DFT results

At the PET-MAD-S 1.6+D3(BJ) (machine-learned potential) level, InS2SeY (Cm) shows an energy of mixing from YInSe3 and YInS3 in the P3m1 structure of 28.13 meV/atom.